HSE06 + SOC run on Ag2AsBa2P [P-6m2], mobile electrons finished: thermoelectric power (TEP) at 900 K with doping of 1e+18 per cubic centimetre = -150 uV/K, thermoelectric power (TEP) at 900 K with doping of 1e+19 per cubic centimetre = -516 uV/K, thermoelectric power (TEP) at 900 K with doping of 1e+20 per cubic centimetre = -339 uV/K, thermoelectric power (TEP) at 900 K with doping of 1e+21 per cubic centimetre = -161 uV/K
r2SCAN meta-GGA run on F4RbTl [Pbcm] (remark: has imaginary modes; without LO-TO splitting) finished: highest Γ-point phonon frequency = 497 cm^-1